rev-vdW-DF2//r2SCAN+rVV10 gives the etch step (*O)3SiF + F(g) → (*O)2SiF2 + *O• (F• breaking the Si-O back bond, from the Si side) on (101) surface of α-cristobalite SiO2 with 4.9 F/nm² (1.63 nm² cell) (remark: not checked against measurements) an adsorption energy of the reactant in the initial state, negative when bound of -0.54 eV and a reaction energy relative to the separated reactants of -1.13 eV.
RPBE//r2SCAN+rVV10 gives the etch step (*Si)2(*SiBr)SiBr + Br2(g) → (*Si)2SiBr2 + *SiBr2 (Br2 breaking the Si-Si dimer bond) on Si(100) 2×1 with both atoms of every dimer bearing one Br (1.18 nm² cell) (remark: not checked against measurements) an adsorption energy of the reactant in the initial state, negative when bound of 0.12 eV.